Simulation summary

Within HSE06, interstitial Ti in 4H-SiC (P63mc) (4H polytype, charge +1, spin 3/2, about C3v symmetry, nucleus: C with 4 Si at 1.79 to 1.89 Å, 4.0 Å from the atom with the most spin, mean of 3 alike) is found to have an isotropic ¹³C hyperfine coupling constant of 3.83 MHz, an axial component b of the carbon-13 hyperfine tensor (A∥ = a + 2b) of 0.55 MHz, a net spin within the atom's Voronoi cell of 0.012 electrons, a s-projected spin magnetization within the atom's PAW sphere of 0.002 electrons and an integrated p spin density inside the atomic PAW sphere of 0.005 electrons.

Within PBEsol on HSE06 geometries, the (V_C + H_i) complex in diamond (carbon) (charge -2, spin 1/2, about Cs symmetry, nucleus: C with 4 C at 1.48 to 1.55 Å, 1.48 Å from the atom with the most spin, mean of 2 alike, the higher in isotropic coupling's size of 2 such) is found to have an isotropic ¹³C hyperfine coupling constant of -11.0 MHz, an axial component b of the carbon-13 hyperfine tensor (A∥ = a + 2b) of 0.85 MHz and a net spin within the atom's Voronoi cell of 0.000 electrons.